NaSn(CO3)(PO4) in P21/m by r2SCAN meta-GGA -> calculated direct band gap with SOC 4.26 eV
Li-Zr-Co-Sn compound LiZrCoSn in F-43m by r2SCAN meta-GGA -> calculated direct band gap with SOC 1.71 eV
ordered Ag3AuSe1.5S0.5 in C2 by r2SCAN meta-GGA -> calculated direct band gap with SOC 0.45 eV
SrSbS2I in P21/m by r²SCAN+rVV10 -> calculated direct band gap with SOC 2.27 eV
barium aluminum tin fluoride (Ba2AlSn2F11) in P32 by r2SCAN meta-GGA -> calculated direct band gap with SOC 4.70 eV
copper aluminum tin selenide (CuAlSnSe4) in Imma by r2SCAN meta-GGA -> calculated direct band gap with SOC 0.34 eV
Na3BiSiO4(CO3) in P21/m by r2SCAN meta-GGA -> calculated direct band gap with SOC 3.23 eV
SrMgSnSe4 in Fdd2 by r²SCAN+rVV10 -> calculated direct band gap with SOC 2.31 eV
Cs3SiTe3 in C2/m by r²SCAN+rVV10 -> calculated direct band gap with SOC 2.12 eV
Ba2Ca2Bi2Se in I4/mmm by r²SCAN+rVV10 -> calculated direct band gap with SOC 0.30 eV
zirconium tin sulfide (ZrSnS4) in C2/m by r²SCAN+rVV10 -> calculated direct band gap with SOC 0.86 eV
hafnium zirconium nickel antimonide (Hf2ZrNi4Sb4) in I-42m by r2SCAN meta-GGA -> calculated direct band gap with SOC 1.08 eV
Ti3Sb2(PO4)6 in R3 by r2SCAN meta-GGA -> calculated direct band gap with SOC 2.78 eV
La2Ta2O7F2 in C2/m by r2SCAN meta-GGA -> calculated direct band gap with SOC 3.93 eV
K2PtH2F8 in P21/c by r2SCAN meta-GGA -> calculated direct band gap with SOC 2.87 eV
BaPb2TeO6 in P21/c by r2SCAN meta-GGA -> calculated direct band gap with SOC 3.40 eV
C10H20I2N2O2Si2 in P21/c by r²SCAN+rVV10 -> calculated direct band gap with SOC 3.34 eV
rubidium potassium scandium iodide (RbK2ScI6) in R3 by r²SCAN+rVV10 -> calculated direct band gap with SOC 2.68 eV
potassium calcium mercury fluoride (K3CaHg2F9) in P-3m1 by r2SCAN meta-GGA -> calculated direct band gap with SOC 2.56 eV
Tl2CdBr3F in Immm by r²SCAN+rVV10 -> calculated direct band gap with SOC 2.80 eV
LiGaI3 in P21/m by r²SCAN+rVV10 -> calculated direct band gap with SOC 2.67 eV
K2OsNCl5 in Pnma by r2SCAN meta-GGA -> calculated direct band gap with SOC 2.07 eV
cesium strontium tin bromide (Cs3SrSn2Br9) in P-3m1 by r²SCAN+rVV10 -> calculated direct band gap with SOC 2.07 eV
CsNaTeCl6 in P312 by r²SCAN+rVV10 -> calculated direct band gap with SOC 3.09 eV